polar orthorhombic Hf0.5Zr0.5O2 (space group Pca2₁), zero stress, one Hf16Zr16O64 special quasirandom structure (SQS) by PBEsol => a-axis length 5.242 Å, b-axis lattice constant 5.034 Å, unit-cell dimension along the c axis 5.056 Å